We ran r2SCAN+rVV10 on a surface O atom (bonded to 3 Ga, and to Al of the adsorbate; 0.1 Å above the adsorbate-free surface's top heavy atom) beside reacted AlMe2(OiPr) (split into C4H10AlO (on Ga and O) and CH3 (on Ga)) on bare β-Ga2O3(010) (coverage 0.73 per nm²) (remark: the surface is metastable, as it has a lower form; other products may be lower) and found that its shortest bond length O-Ga is 1.84 Å, its longest bond length O-Ga is 2.25 Å and its bond length O-Al (to the adsorbate) is 2.09 Å.